DFT results

simple cubic selenium [Pm-3m]
functional: AM05
density of states within about 0.4 eV of the Fermi level: 0.490 states/eV per atom

CoNi2Fe3 [P3m1]
functional: PBE
density of states within about 0.4 eV of the Fermi level: 0.865 states/eV per atom
spin polarisation near the Fermi level: -54.68 %
largest spin moment on one atom: 2.776 μB